We ran HSE03 on the (110) surface of Cs2PdS2 (Cmc21) (10.6 Å film) and found that its theoretical direct band gap is 1.089 eV.